Calculated properties

When LiYF4 (I41/a) is measured, the optical gap is 10.7 eV (single crystal, reflection spectra). According to GW (G0W0 from r²SCAN), tetragonal lithium yttrium tetrafluoride has a theoretical largest gap near EF of 11.72 eV and a theoretical ε(lowest unoccupied) − ε(highest occupied) of 11.72 eV.
At the HSE06 level, TiFeSi(010) (space group Pnma) (film 3.9 angstroms in thickness) shows a density of states within about 0.2 eV of the Fermi energy of 0.557 states/eV per atom.
At the BLYP level, titanium disilicide (space group P3₂12) shows a density of states within about 0.4 eV of the Fermi energy of 0.437 states/eV per atom.
According to r²SCAN, NbRu₂Li (space group Fm3̄m) has a theoretical bandgap of 0.00 eV.
At the HISS level, CoPt3Se8 (space group R-3m) shows a theoretical bandgap of 0.00 eV.
According to r²SCAN+rVV10, Hf₃Zr₃FeSn₂ (space group P6̄2m) has a V/N of 20.8 Å3/atom.
According to r²SCAN, hexagonal Laves phase NbCr₂(101̄0) (film 12.6 angstroms in thickness) has an E_vac − EF of 4.10 eV.
At the HSE06 level, Al substituting for Zn in Mg2Cu3Zn (space group P63/mmc) (1 in 6) shows a substitution energy of -0.36 eV.
According to optB88-vdW, the (11-20) surface of CoNi2InSb (space group P-6m2) (4.1 Å film) has a density of states within about 0.2 eV of the Fermi energy of 1.211 states/eV per atom.
According to GGA-PBEsol, Ge at the Pt position (GePt) in Cu3Au-type CrPt₃ (x_Ge = 16.7%) has a density of states within about 0.4 eV of the Fermi energy of 0.803 states/eV per atom, a spin polarisation near the Fermi level of 44.11 %, a total magnetic moment per cell of 6.512 μ_B and a highest spin magnetic moment among all atomic sites of 2.994 μ_B.
At the HLE17 level, Pd₂CuIn (space group I4/mmm) (remark: doubtful: the k-mesh, or the interpolation on it, may be too coarse) shows a density of states within about 0.4 eV of the Fermi energy of 0.289 states/eV per atom.
At the HISS level, the (010) surface of Hf2WTiO8 (space group Cmm2) (10.1 Å film) (remark: doubtful: the run may have ended in a false, metastable or unconverged electronic or spin state) shows a density of states within about 0.2 eV of the Fermi energy of 0.125 states/eV per atom, a spin polarisation near the Fermi level of 100 % and a highest spin magnetic moment among all atomic sites of 0.749 μ_B.